Calculated properties

Within rVV10, CdI2-type magnesium iodide (+1.6% biaxial strain in the (0001) plane) is found to have a lowest optical phonon at the zone centre (negative if imaginary) of 62.13 cm⁻¹.

AuCdSn₂ [No. 187] was studied in SevenNet-l3i5 (machine-learned potential), where its formation energy equals -0.07 eV/atom.

H₂HfMoO₆ [No. 148] was studied in GGA-PBE, where its volume equals 9.2 Å³/atom.

Nb₂MoReS₈ [No. 25] (+0.8% uniaxial strain along [100]) was studied in GFN1-xTB (tight binding), where its volume equals 16.2 Å³/atom.

Within GGA-PBEsol, NaAgTaNbO₆ [No. 146] is found to have a formation energy of -2.31 eV/atom.

ordered InSe₀.₇₅S₀.₂₅ [No. 156] was studied in PBE+D3(BJ), where its elastic constant C13 equals 14.56 GPa, its elastic constant C33 equals 36.89 GPa, its elastic constant C44 equals 11.16 GPa and its Poisson's ratio (Hill average) equals 0.270.

Within SevenNet-0 (machine-learned potential), Cd5S4Se [I4/mmm] is found to have a volume of 21.5 Å³/atom.

Fe₂GaN₃ [No. 44] was studied in r²SCAN, where its density of states within about 0.2 eV of the Fermi level equals 0.460 states/eV per atom.